Measurements on Na2LiAlH6 (Fm-3m) find a density of 1.405 g/cm³. At the r2SCAN+rVV10 level, Na2LiAlH6 in Fm-3m shows a crystallographic density Dx of 1.49 g/cc, an energy relative to the most stable decomposition products of -11 meV/atom and a cohesive energy of the solid of 2.48 eV/atom.

According to r²SCAN, Mg3Ga in P63/mmc has a crystallographic density Dx of 2.96 g/cc, an energy relative to the most stable decomposition products of 37 meV/atom, a cohesive energy of the solid of 2.08 eV/atom and an electronic DOS g(EF) of 0.42 per eV per atom.

At the r2SCAN+rVV10 level, Ca7TlIn2N2 in Cmmm shows a crystallographic density Dx of 4.24 g/cc, an energy relative to the most stable decomposition products of 11 meV/atom, a cohesive energy of the solid of 3.54 eV/atom and an electronic DOS g(EF) of 0.45 per eV per atom.

At the r²SCAN level, Tc2AlSi2 in I4/mmm shows a crystallographic density Dx of 7.02 g/cc, a cohesive energy of the solid of 5.71 eV/atom and an electronic DOS g(EF) of 0.686 per eV per atom.